We ran r2SCAN+rVV10, harmonic on Cu2MoO4 [I4_1/amd, no. 141] (remark: relaxed again into space group Fddd, with a volume 20% smaller than its try's) and found that its lowest zone-center optical phonon frequency from r2SCAN (imaginary modes shown as negative) is -41 1/cm, its highest q = 0 phonon frequency from the analytic part of the r2SCAN dynamical matrix is 916 1/cm, its r2SCAN minimum phonon frequency ω_min over cell-doubling modes (< 0 if imaginary) is -24 1/cm, its r2SCAN most negative phonon frequency (0 if no imaginary modes) is -41 1/cm and its maximum phonon wavenumber at the r2SCAN level is 925 1/cm.
We ran r2SCAN meta-GGA on Mo2Ga [P-3m1, no. 164] and found that its net spin moment is 0.00 Bohr magnetons per atom.